* ScAlTaNbO8 (space group P2, no. 3): DFT (LDA) (remark: doubtful: it includes the strain energy of another functional's geometry) formation energy -3.4 eV per atom
* GaSc3O6 (space group R-3, no. 148), neutral Ga vacancy (V_{Ga}), vs. pure elements, 40 atoms/cell: DFT-r2SCAN formation energy 10.5 eV
* WMoO6 (space group Pc, no. 7), Cl replacing O (Cl_{O}) (site 3 of 6), Cl doping level: 8.33%: RPBE (remark: doubtful: the moment doesn't fit the electron count, so bands are partly filled on this k-mesh) net spin moment of the cell 0.520 μB, largest spin moment on one atom 0.248 μB
* (0 1 0)-oriented titanium dioxide-II surface, film 5.6 angstroms in thickness: DFT-PBE surface energy 0.8 J/m² [experimental value: TiO2 (rutile, P42/mnm): mean surface energy = 2.2 J/m² (calorimetry)]